Calculated properties

r²SCAN-D4//ωB97X-D3(BJ) gives the reactant complex (RC) of the protolysis Ti(CH3O)2Cl2(g) + CH3OH(g) → Ti(CH3O)3Cl(g) + HCl(g) (in the singlet electronic state) (remark: not checked against measurements) a ΔH_298 with respect to the isolated reactants of -50.9 kJ mol⁻¹.

DD-r²SCAN predicts that hydrogen at an interstitial site neighboring a nitrogen-for-oxygen substitution in bixbyite In2O3 [Ia-3] (overall spin moment 1 μB when the defect charge is +3, 0 μB when it is +2, metastable arrangement when it is +2) (remark: it has rearranged away from the named sites; one charge is never the lowest (negative U); the pair isn't bound at some charges; such barriers missed their lab check, and real ones can be far lower) has an Eb (Marcus), electron capture, q = +3 of 0.01 eV.

LAK on r²SCAN geometries predicts that an H atom (neighbours Zn at 1.65 Å (which has 2 O), Zn at 1.73 Å (3 O); nearest O at 2.56 and 2.79 Å) at an O vacancy holding one H (charge 0; as H on metal; the missing O was bonded to 1 Ga and 2 Zn; nearest metals Zn at 1.6 Å, Ga at 1.9 Å, Zn at 1.9 Å, Zn at 3.1 Å and Zn at 3.5 Å) in amorphous gallium zinc oxide with an atomic Ga:Zn ratio of 1:5 (remark: a learned potential made the glass; it may ionize in a larger cell; this form is never the stable one in HSE06) has an integrated s spin density within the atom's PAW sphere of 0.032 electrons.

LDA predicts that tetragonal (P42/nmc) ZrO2:Zn with Zn at a cation-site fraction of 3.12% and compensating V_O at an O-site fraction of 1.56% (in-plane cell vectors of the polar phase's (001) plane scaled by 0% biaxial strain, own orientation of lowest energy, one special quasi-random Zr31ZnO63 cell) (remark: the same calculation in r2SCAN+rVV10 missed its lab check) has a relative energy (polar Pca2_1 film = 0) of 7.1 meV per formula unit.

ωB97X-D3(BJ) predicts that a reaction intermediate of Pt(CH2CHCH2)2 + Si2H6 → PtH(CH2CHCH2) + CH2CHCH2SiH2SiH3 (ligand exchange, gas phase) (spin singlet, Pt-C retained and Pt-H formed, other reacting bonds absent) has an entropy change from the isolated reactants at 298 K and 1 bar of -151.9 J/(mol K), an internuclear distance R(Pt–Si) of the additional bond between the two reactant fragments of 2.33 Å, a Mayer bond order of the extra platinum–silicon bond connecting the two reactant fragments of 0.83 and a Hirshfeld fragment charge (first reactant) of 0.22 e.

DD-RSH-CAM predicts that C on Sr's site in Aurivillius-phase SrBi2Ta2O9 [Cmc21] has a shortest C–O bond length, q = +2 of 1.25 Å, a magnitude of the C displacement from its lattice site for defect charge +2 of 1.68 Å, a shortest C–O bond length, q = 0 of 1.14 Å and a magnitude of the C displacement from its lattice site for defect charge 0 of 0.71 Å.

HSE06 (relaxed in HSE06) gives the F-for-O substitution in amorphous In-Zn oxide with 1 In to every 1 Zn (O site originally coordinated by Zn (1.97 Å) and three In (2.17, 2.17, 2.22 Å), EF at the CBM, referenced to ½F2 and ½O2) (remark: a learned potential made the glass; not checked against measurements; one site in one model) a ΔEf (charge +1) of -1.93 eV.

r2SCAN predicts that migration of the rhenium interstitial in TaB2 [P6/mmm] (remark: not checked against measurements; the ideal crystal is unstable in this method) has a migration barrier within the (001) plane of 3.32 eV, an upper limit on the migration energy for diffusion in all three dimensions of 4.48 eV, a transition-state solution energy of Re, highest saddle, vs. elemental bulk Re of 11.63 eV, a relative energy of the true interstitial configuration, referenced to the most stable configuration with the atom on a host site of 2.44 eV and an Em for the direct interstitial mechanism, solute never residing on a host site of 1.57 eV.

harmonic transition-state theory on optB88-vdW//rev-vdW-DF2 predicts that the surface step H2O* + I* → HI* + OH* on the Mo/Si-terminated (110) surface of tetragonal MoSi2 (remark: the same calculation in rev-vdW-DF2 missed its lab check on barriers) has a lg(kf/s⁻¹) at 200 °C, site-normalised, unit coverages of 3.3, a lg(kf/s⁻¹) at 300 °C, site-normalised, unit coverages of 4.7, a lg(kf/s⁻¹) at 400 °C, site-normalised, unit coverages of 5.7 and a log10 of the site-normalized backward rate constant in s⁻¹ at unit coverages, 300 °C of 11.7.

harmonic transition-state theory on r²SCAN+rVV10//rev-vdW-DF2 predicts that O3* → O2* + O* on Rh(211) precovered with 2.8 CH2CHCH2/nm² (1.07 nm² of surface per periodic cell) (remark: the same calculation in rev-vdW-DF2 missed its lab check on clean surfaces' barriers; the layer rearranges into a higher form than its reference, and a lower one may exist; no saddle, as the path falls straight to the products; the slab's lower magnetic state isn't used) has a log10 of the site-normalized backward rate constant in s⁻¹ at unit coverages, 300 °C of -9.2 and a log₁₀ of the reaction probability per gas-surface collision at 300 °C, without blocking by the layer of 0.0.

PBEsol gives the band of the antisymmetric deformation of CH3 bonded to C (mixed with the scissor of CH2 bonded to C and N; 4 modes per cell) at the reacting site before the step O-H* + O-SiH2(NEt2)* → (O)2SiH2* + HNEt2 (earlier: SiH2(NEt2)2 binds at O-H and loses NEt2 as HNEt2) on amorphous InGaZnO4 with 6.9 OH/nm² (cell covering 1.2 square nanometres) (remark: not checked against measurements; one small patch, and a learned potential made the glass) an IR intensity per cell with the field normal to the surface of 5.5 km/mol.

ωB97M-V/SMD//B3LYP-D4 gives the second transition state in the aqueous cleavage of the Ga-As bond of Ga(OH)2(H2O)-AsH2 (a cluster model of GaAs) by acetic acid (3 further explicit waters, etchant at 1 mol/L, a path on which the metal first binds the new group; at this point: H transfer) a bond order (Wiberg) of the Ga–As linkage to the departing fragment of 0.81, an IAO net charge q(Ga) of the central atom of 1.13 e and a leaving-arsenic IAO charge of 0.15 e.

LAK on r²SCAN geometries gives an O atom (bonded to 3 In and 1 Zn; 3.03 Å from the defect) at interstitial H (charge -1; as H on metal; nearest metals In at 1.9 Å, In at 2.1 Å, Zn at 2.7 Å, Zn at 2.9 Å and In at 3.1 Å) in amorphous indium gallium zinc oxide with an atomic ratio of In:Ga:Zn = 5:1:6 (remark: such values missed their lab check; a learned potential made the glass; usually not the lowest form at this charge; the sign means little, as η is near 1) a ¹⁷O quadrupolar coupling constant C_Q of -3.34 MHz.

HISS predicts that the F-for-O substitution in amorphous In-Ga oxide with 1 In to every 5 Ga (on a threefold-coordinated O site with Ga neighbors at 1.84, 1.90 and 1.98 Å in the pristine host) (remark: a learned potential made the glass; not checked against measurements; one site in one model; one of its charges may have a lower form; in a larger cell the conduction band may take its electrons) has a (-/+) thermodynamic transition level below the conduction band edge of -0.72 eV.

optB86b-vdW on r²SCAN geometries gives Re migration by the vacancy mechanism in ScAl [Pm-3m] (starting from Re on Sc's site and a vacancy of Sc, whose lowest pair has Re moved to Al's site) (remark: not checked against measurements; activation energies built on it missed their lab check) a migration barrier in all three dimensions of 2.09 eV and a highest saddle-point energy for solute jumps, relative to the most stable solute–vacancy pair of 2.14 eV.

r²SCAN+rVV10 gives rock salt Zn0.67Mg0.33O with Si on 4.17% of the cation sites and compensating vacancies on 4.17% of the cation sites (stress-free, one quasi-random Zn28Mg16Si2O48 cell) an effective CN of Zn of 5.9, an average bond length of Zn of 2.114 Å, an effective CN of Mg of 5.8, an average bond length of Mg of 2.091 Å, an effective CN of Si of 5.9 and an average bond length of Si of 1.824 Å.

LDA on r²SCAN+rVV10 geometries predicts that an isolated slab with 6 metal-atom layers built from bulk P21/c ZrO2 in the (-111) orientation (with 2 H2O taken up on each face, doped with 1 Ge for Zr per 44 Å² cell, dopants in the second cation layer) (remark: the same calculation in r2SCAN+rVV10 missed its lab check) has a Ge segregation energy relative to the film center, negative when favorable of -0.110 eV per Ge.

r²SCAN on r²SCAN+rVV10 geometries predicts that a C atom (bonded to H, 2 C and Ru; one of 4 alike) of intact adsorbed tricarbonyl(1,3-cyclohexadiene)ruthenium on surface-hydroxylated m-ZrO2(-111) (4.5 OH_br/nm²) (adsorption density 0.75 nm⁻²) has a Bader effective charge of carbon in the ground state of -0.12 e, a final-state Bader charge of C, including the core-hole charge of -1.16 e, a core-hole-induced increase in the adsorbate's Bader electron count (overestimates CT) of 0.08 and a spread of initial-state C 1s binding-energy shifts over like sites (maximum minus minimum) of 0.42 eV.

r2SCAN predicts that a Zn atom (bonded to 4 O and 1 H; to 4 O without the defect; 1.53 Å from the defect) at an O vacancy holding two H (charge +2; as one H on metal and a hydroxyl; the missing O was bonded to 2 Ga and 2 Zn; nearest metals Zn at 1.5 Å, Ga at 1.9 Å, Zn at 2.2 Å, Ga at 2.3 Å and Ga at 3.3 Å) in amorphous In-Ga-Zn oxide (In:Ga:Zn = 1:3:2) (remark: not checked against measurements; a learned potential made the glass; without the cell's charged background, about 0.2 eV higher per unit of positive charge; with the core hole its sign may differ) has a Zn 1s binding energy shift without final-state effects, relative to the Zn average in the defect-free film of 0.00 eV and a Zn 1s BE shift (initial state only, same atom, defective minus pristine) of 0.00 eV.

PBEsol predicts that perovskite-phase BaTiO3 with 2 indium substituted for titanium and 1 oxygen vacancy for every 8 formula units (lowest-energy configuration found, zero stress, space group P1, pseudocubic axes with a ≤ b ≤ c) (remark: not checked against measurements) has an a-axis lattice constant of 4.046 Å, a lattice constant b of 4.046 Å, a c of 4.064 Å, a volume per f.u. of 66.53 Å^3, an average bond angle at the anions bridging octahedra of 171.6 deg and a maximum lattice angle deviation from 90° of 0.2 deg.

HSE06 gives C on Si's site next to Zr on Si's site in α-quartz SiO2 [P3221] (charge -1, spin 1/2, about C1 symmetry, nucleus: Zr with 5 O at 1.94 to 2.13 Å, part of the defect, 3.04 Å from the atom with the most spin) (remark: a lower, rearranged state exists; the isotropic part is numerically unsure by about 3 MHz; the isotropic part lacks core polarization) a ⁹¹Zr principal hyperfine coupling constant of smallest magnitude of -26.6 MHz, a ⁹¹Zr hyperfine interaction tensor eigenvalue of second-largest magnitude of -27.3 MHz and a ⁹¹Zr principal hyperfine coupling constant of largest magnitude of -36.2 MHz.

HSE06 ΔSCF on r²SCAN geometries gives a zirconium-for-hafnium substitution neighboring a tin-for-hafnium substitution in monoclinic HfO2 [P2_1/c] (charge -2, atom: Sn with 7 O at 2.14 to 2.60 Å, part of the defect) (remark: such values missed their lab check, which had only other elements) a Sn 3d XPS chemical shift vs. Sn on the Hf site (q = 0) of -2.46 eV.

PBEsol on HSE06 geometries gives a lithium-for-zinc substitution neighboring a copper-for-zinc substitution in wurtzite ZnO [P6_3mc] (charge -1, spin 1/2, about Cs symmetry, nucleus: Cu with 4 O at 1.86 to 2.02 Å, part of the defect and with the most spin) (remark: not checked against measurements) a ⁶³Cu quadrupole coupling constant CQ of -90.3 MHz.

r²SCAN+rVV10 gives the reaction Si-O + HBr → Si-Br + H-O of one molecule with one Si-O bond in borophosphosilicate glass with three B and two P to 14 Si (modelled as Si28B6P4O75) (at one 1.62 Å bond picked for a low transition state, with the attacked Si bonded to 4 O, and the leaving O to 1 B and 1 Si at an angle of 123° to the bond) (remark: this method missed its lab check on reaction energies; the glass is a bond-switching model; other bonds change too) a G(products) − G(reactants) at 25 °C with each gas at 1 bar of 1.16 eV, a G(products) − G(reactants) at 400 °C with each gas at 1 bar of 1.75 eV and a G(products) − G(reactants) at 900 °C with each gas at 1 bar of 2.50 eV.

HSE06 gives a silicon-for-aluminum substitution neighboring a magnesium-for-aluminum substitution in theta-Al2O3 (charge -1, spin 1/2, on the Al site with 4 O at a mean 1.77 Å and the Al site with 6 O at a mean 1.93 Å, about C1 symmetry, nucleus: Mg with 6 O at 2.00 to 2.13 Å, part of the defect, 3.36 Å from the atom with the most spin) (remark: this charge is never the stable one; the isotropic part lacks core polarization) a ²⁵Mg HFC principal component Aii (smallest in magnitude) of -0.03 MHz, an intermediate-magnitude principal value of the ²⁵Mg hyperfine tensor of -0.03 MHz and a largest-magnitude principal value of the ²⁵Mg hyperfine tensor of -0.19 MHz.

RPBE//rev-vdW-DF2 gives the bond-breaking step that turns adsorbed SiI3 into adsorbed SiI2 plus iodine adatom on Si/Ti-terminated Ti5Si3(0001) (remark: the program warned about an electronic state; the barrier may be far too high, as the path may not begin at the reactant's lowest pose; no saddle, as the path falls straight to the products; further bonds break past the saddle) a barrier along the proposed path, relative to the adsorbed reactant of 0.36 eV.

r2SCAN predicts that layered hexagonal (held flat) AlN with Zn on 8.33% of the cation sites and Zr on 8.33% of the cation sites (clamped to the wurtzite phase's (0001) plane at +3% biaxial strain, one quasi-random Al40Zn4Zr4N48 cell) (remark: not checked against measurements) has an a-axis lattice constant of 3.264 Å and a lattice parameter c of 4.392 Å.

r²SCAN+rVV10//rev-vdW-DF2 predicts that CHOH on Cl-precovered Ir(111) (7.8 Cl/nm²) (1.03 nm² of surface per periodic cell) (remark: the same calculation in rev-vdW-DF2 missed its lab check on clean surfaces; the layer rearranges into a higher form than its reference, and a lower one may exist; the search may have missed a lower arrangement of the layer) has a formation energy referenced to gas-phase CH4, H2O and H2 of 1.17 eV and a coverage-induced change in adsorption energy from the clean surface (positive if weaker) of 0.20 eV.

optB88-vdW//rev-vdW-DF2 predicts that the AlI3* → AlI2* + I* step on Al/Ni-terminated NiAl(110) carrying 2.4 preadsorbed acetylacetonate (acac) ligands per nm² (1.64 nm² cell, acac: acetylacetonate) (remark: the same calculation in rev-vdW-DF2 missed its lab check on clean surfaces' barriers; it may split as it lands; the saddle has no imaginary mode on a rigid slab; DFT didn't follow the whole path) has an intrinsic activation energy of the surface step, from the adsorbed reactant of 0.06 eV.

HSE06 + one-dimensional multiphonon theory gives a vacant gallium site neighboring an aluminum-for-gallium substitution in wurtzite GaN [P6_3mc] (μ_tot(q = -2) = 1 μB, μ_tot(q = -3) = 0 μB) (remark: such values missed their lab check badly, and real capture can be far faster) an electron-capture cross section of the -2 charge state at 300 K, direct multiphonon process of 2e-20 cm², an electron-capture cross section of the -2 charge state at 150 K, direct multiphonon process of 2.1e-21 cm², an electron-capture cross section of the -2 charge state at 450 K, direct multiphonon process of 5.7e-20 cm², an electron trapping coefficient at 300 K via direct multiphonon emission, trap charge state -2 prior to capture of 5.1e-13 cm³/s and an Eσ for electron capture near 300 K, initial charge state q = -2 of 0.07 eV.

r²SCAN (VASP) predicts that V_Al at the coherent (111) twin interface in Al3Sc [Pm-3m] (mirror twin, relative to the corresponding bulk site) (remark: not checked against measurements) has an E_seg (0.0 Å from the fault midplane, coordinated by 8 Al + 4 Sc) of -0.136 eV, an E_seg (2.3 Å from the fault midplane, coordinated by 8 Al + 4 Sc) of 0.045 eV and an E_seg (4.7 Å from the fault midplane, coordinated by 8 Al + 4 Sc) of 0.022 eV.

PBEsol predicts that Se-for-anion substituted Pca21 Hf0.5Zr0.5O2, 1.56% of the anion sites (σ = 0, one Hf16Zr16O63Se SQS supercell, coherent polarization reversal with polar/spacer layer exchange) (remark: not checked against measurements) has a ΔE(reversed − initial), same dopant site occupancy of 26.5 meV per formula unit and a c-axis spontaneous polarization, half the polarization change on switching of 51.1 μC/cm².